First-principles data

According to HSE06 on r²SCAN+rVV10 geometries, 1L-PtSe2 on polar 1L-Ga2S3 (α-In2Se3 type) (1×1 top layer, 1×1 polar bottom layer strained to fit, its intrinsic dipole pointing to PtSe2 above its fourfold side) (remark: not checked against measurements) has a valence band maximum of PtSe2 relative to that of the polar layer of 0.105 eV, a PtSe2 VB edge position relative to E_vac below the polar layer of -7.543 eV, a CBM of PtSe2 relative to the CBM of the polar layer of -0.511 eV and a conduction band edge E_c of PtSe2 with respect to the vacuum level beneath the polar layer of -5.577 eV.

According to r²SCAN+rVV10 on r²SCAN geometries, an additional sodium atom in the amorphous Al2SiO5 matrix (+1 charge state, Fermi level at the middle of the gap, averaged over supercells using the most stable site in each) (remark: not checked against measurements; a learned potential made the glass) has a solution energy relative to bulk Na of -2.52 eV and an E_sol vs. isolated Na atom of -3.65 eV.

According to HSE06+D3(BJ)//r²SCAN+rVV10, Ta_2 on clean MgO(100) (most stable configuration found, no reaction with the surface) (remark: the same calculation in r2SCAN+rVV10 missed its lab check) has a binding energy per atom relative to isolated adatoms (positive = bound) of 1.74 eV, a dissociation energy for loss of one atom as an isolated adatom of 3.47 eV and an E_bind per atom, free-atom reference (positive = stable) of 3.85 eV.

At the DFT-r2SCAN level, a 180° domain wall on the (010) plane of Pca2_1 ZrO2 (with the tetragonal pattern reversed and the polar layers in register, which is locally Pbca, strained across the polar axis by +1.5% along a and 0% along b) (remark: not checked against measurements) shows a domain wall formation energy (DWE) of 9.7 mJ/m², an energy barrier for collective wall migration by one step (O remains in its cation tetrahedron) of 552.0 mJ/m² and a polarisation jump ΔP across the wall, oxygen not leaving its cation tetrahedron of 95.9 μC cm⁻².

According to ωB97M(2)//PBE0-D3(BJ), the gas-phase reaction [Ba(NEt2)2]2 → 2 Ba(NEt2)2 (remark: not checked against measurements) has a dissociation enthalpy at 298 K of 200.7 kJ/mol.

According to HSE06 on r²SCAN geometries, P-4m2 Si3Ge doped with 1.5×10²¹ cm⁻³ Ga (12.5% of the Ge sites) (ordered alloy, periodically repeated neutral dopants, lattice constants fixed at the undoped r2SCAN values, no SOC) (remark: not checked against measurements) has a VBM energy of the doped crystal relative to the pristine VBM, after alignment at the host cores of 0.198 eV, a VBM spectral weight of 95 %, a gallium character of the valence band edge of 7.1 %, a doping-induced conduction band edge shift (aligned at the host cores) of 0.108 eV, a spectral weight P_Km(k) of the conduction band edge state of 95 % and a Ga contribution to the conduction band minimum of 3.8 %.

At the r²SCAN-D4//ωB97X-D3(BJ) level, the gas-phase ion-pair formation e⁻ + GeH3(iPr) → GeH2(iPr)⁺ + H⁻ + e⁻ (remark: not checked against measurements) shows a minimum energy thermochemically required for the reaction at 0 K of 9.92 eV.

According to RPBE-D3//r²SCAN+rVV10, HfF4 on amorphous SiO2 with 4.1 Si-CH3 groups/nm² (molecularly adsorbed at 0.69 per nm²) (remark: not checked against measurements; one small patch, and a learned potential made the glass) has a binding energy to the surface (negative if bound) of -0.48 eV.

According to scalar-relativistic r²SCAN, the isolated neutral O–Cu diatomic system (lowest state found, φ defined by V(r) = (Z_1Z_2e²/4πε_0r)φ(r)) (remark: not checked against measurements) has a screening function φ(0.4 Å) of 0.108, a screening function φ(0.45 Å) of 0.0842, a screening function φ(0.5 Å) of 0.0661, a screening function φ(0.6 Å) of 0.0419, a screening function φ(0.7 Å) of 0.0275 and a screening function φ(0.8 Å) of 0.0183.

According to DFT-r2SCAN, an added gallium atom in sp²-hybridized amorphous BN (+1 charge state, Fermi level at the middle of the gap, averaged over supercells using the most stable site in each) (remark: not checked against measurements; the glass is a bond-switching model; the glass settled further in some cells) has a solution energy relative to bulk Ga of -0.09 eV and an E_sol vs. isolated Ga atom of -2.92 eV.

According to DFT-r2SCAN, Si on N's site in wurtzite GaN (P63mc) (net spin 1 μB at charge +4 and 0 μB at charge +3, in a metastable form at charge +4) (remark: it has rearranged away from the named sites; one charge is never the lowest (negative U); the same atoms are lower as another defect; an unsure charge correction) has a mass-weighted structural difference ΔQ = (Σ m_i ΔR_i²)^½ between charge states +4 and +3 of 2.72 amu^½ Å and a ΔR_max between charge states +4 and +3 of 0.16 Å.

According to detailed balance with unit sticking on optB88-vdW//rev-vdW-DF2, ZnF2_ads on molybdenum (110) (remark: the same calculation in rev-vdW-DF2 missed its lab check on binding energies; an adsorbate has partly split; some starts fell apart, so it may be short-lived) has a log10 of the rate constant for desorption in s⁻¹ at 200 °C of -14.0, a log10 of the rate constant for desorption in s⁻¹ at 300 °C of -8.9 and a log10 of the rate constant for desorption in s⁻¹ at 400 °C of -5.4.

According to DFT-r2SCAN, the extrinsic-type stacking fault on the (0001) plane of BN (#186) (image separation of 53 Å) (remark: not checked against measurements) has a theoretical decrease in band gap of 0.246 eV, a ΔE_v relative to the perfect crystal of 0.005 eV and a CBM shift relative to the perfect crystal of -0.241 eV.

According to r²SCAN+rVV10//rev-vdW-DF2, scission of a ring bond in cyclo[CCHCHCHCH]*, yielding CHCHCHCHC*, on Ir(211) (remark: the same calculation in rev-vdW-DF2 missed its lab check) has an intrinsic activation energy of the surface step, from the adsorbed reactant of 1.06 eV.

According to B2GP-PLYP-D3(BJ)//ωB97X-D3(BJ), the gas-phase dissociative electron attachment e⁻ + PbCl4 → PbCl3⁻ + Cl (remark: not checked against measurements) has a minimum energy thermochemically required for the reaction at 0 K of -2.41 eV.

According to transition-state theory on r²SCAN+rVV10, a single Mo adatom at a close-packed step of Cu(100) (remark: this method missed its lab check on barriers; the adatom is metastable, as it's lower once it enters or rearranges the surface) has a terrace diffusion hop rate per path at 25 °C of 120000 s⁻¹, a terrace diffusion hop rate per path at 100 °C of 3.5e+06 s⁻¹, a terrace diffusion hop rate per path at 250 °C of 1.7e+08 s⁻¹ and a terrace diffusion hop rate per path at 400 °C of 1.5e+09 s⁻¹.